According to r2SCAN, O4 S1 Sr2 W1 (P-1) has a volume of 18.7 Å³ per atom.